{"compound": "amorphous oxide with a metal composition of In:Ga:Zn = 1:1:4", "system": "In atom (neighbours O at 2.07, 2.13, 2.17, 2.26, 2.34 and 2.35 Å; nearest metal Ga at 2.96 Å; 4.66 Å from the defect) at an O vacancy (charge +1; the missing O was bonded to 4 Zn; nearest metals Zn at 1.8 Å, Zn at 1.9 Å, Zn at 2.0 Å, Zn at 3.0 Å and Zn at 3.3 Å)", "method": "HSE06 on r²SCAN geometries", "remark": "a learned potential made the glass; it may ionize in a larger cell; this form is never the stable one in HSE06", "s-projected atomic spin population (PAW sphere) [electrons]": 0.005, "α minus β p-electron population in the atom's PAW sphere [electrons]": 0.001, "d-projected spin population within the atomic PAW sphere [electrons]": 0.000}
{"compound": "initially clean rutile TiO2(110) with 1.7 O atoms per nm² each replaced by 2 Br atoms", "system": "1.15 nm² surface cell", "method": "RPBE//r²SCAN+rVV10", "remark": "a rebuilt layer, which a real surface needn't reach; sensitive to the slab's thickness", "shift of the vacuum level from the unmodified surface, relative to the potential deep in the slab [eV]": 0.62}
{"compound": "a single Bi adatom on Ir(111)", "method": "transition-state theory on PBEsol with r²SCAN+rVV10's prefactor", "remark": "the same calculation in r2SCAN+rVV10 missed its lab check on barriers", "jump rate per path along the easiest diffusion direction at 25 °C [s⁻¹]": 1.2e+08, "jump rate per path along the easiest diffusion direction at 100 °C [s⁻¹]": 8.2e+08, "jump rate per path along the easiest diffusion direction at 250 °C [s⁻¹]": 7.1e+09, "jump rate per path along the easiest diffusion direction at 400 °C [s⁻¹]": 2.3e+10}
{"compound": "OH-terminated a-MoO3 (4.1 OH/nm²) as a model for molybdenum native oxide", "system": "HfCl4 adsorbed on a full inhibitor layer of butanethiol (bound by BuSH + OH* → C4H9S* + H2O; 4.1 per nm²), less one molecule per cell,, 1.46 nm² supercell", "method": "r²SCAN+rVV10", "remark": "not checked against measurements; one patch of a glass that a learned potential made", "energy of molecular adsorption, with negative values meaning bound [eV]": -1.34}
{"compound": "aluminum nitride (AlN)", "system": "Ir-on-Al substitution", "method": "r²SCAN with HSE06 band edges", "ZPL position for electron capture by a center of charge +1 [eV]": 3.16, "reorganization energy for electron capture by the q = +1 defect [eV]": 0.63, "average vibrational quantum for electron capture by a centre of charge +1 [meV]": 88, "lower-bound estimate of the Huang–Rhys parameter S for electron trapping in charge state +1": 7.2, "classical activation energy for non-radiative electron capture by a centre of charge +1 [eV]": 2.55, "emission FWHM at 300 K for electron capture in charge state +1 [eV]": 0.57}
{"compound": "hydroxylated monoclinic ZrO2(-111), with 4.5 bridging OH per nm²", "system": "reaction O-Zr(NMe2)3* → O-Zr(NMe2)(NMeCH2)* + HNMe2 (hydrogen transfer between ligands; following O-H* + Zr(NMe2)4 → O-Zr(NMe2)3* + HNMe2; the grafted Zr is bonded to two O of the surface), 1.33 nm² cell", "method": "r²SCAN+rVV10", "remark": "not checked against measurements", "reaction energy with products at infinite separation [eV]": 2.22, "reaction energy including product desorption, at the best site found [eV]": 2.11, "surface reaction energy excluding product desorption [eV]": 0.98, "energy cost of desorbing the gaseous product from the surface [eV]": 1.24}
{"compound": "surface-fluorinated β-Ga2O3(010), 11.6 F nm⁻²", "system": "reaction Ga* + 3 F* + 3 CH3OH(g) → Ga vacancy + Ga(OCH3)3(g) + 3 HF(g) at a top Ga atom (originally bonded to 3 F and 2 O), 1.37 nm² surface cell", "method": "HSE06-D3(BJ)//r²SCAN+rVV10", "remark": "r2SCAN+rVV10 missed its lab check on which materials etch; the surface is metastable, as it has a lower form", "net reaction energy per atom removed [eV]": 5.13}
{"compound": "Al(OH)2 + Cl⁻ channel of DEA to gaseous AlCl(OH)2", "method": "CCSD(T)//ωB97X-D3(BJ)", "remark": "not checked against measurements", "E_th (thermochemical, 0 K) [eV]": 1.59}